Calculated properties

Formula, System, Theory, Result
aqueous-phase [NbF6]−, "octahedrally coordinated, singlet spin state", B3LYP-D4/C-PCM with no outer waters, zero-point energy 30.7 kJ/mol; harmonic wavenumber of the symmetric stretch of the bonds to Nb 655 cm-1; coordination number of Nb 6
aqueous [MoO3(C2H4O2)]²⁻, "distorted trigonal bipyramidal, singlet, ligand bound by 2 alcohol O; ligand, in any protonation state: ethylene glycol", B3LYP-D4/C-PCM with no outer waters, zero-point energy 188.1 kJ/mol; coordination number of Mo 5
aqueous [VF6]⁻, "octahedral, singlet", B3LYP-D4/C-PCM with no outer waters, zero-point energy 34.4 kJ/mol; harmonic wavenumber of the symmetric stretch of the bonds to V 656 cm-1; coordination number of V 6
aqueous [ZrF6]²⁻ ion, "octahedrally coordinated, singlet spin state", B3LYP-D4/C-PCM with no outer waters, zero-point energy 25.5 kJ/mol; harmonic wavenumber of the symmetric stretch of the bonds to Zr 545 cm-1; coordination number of Zr 6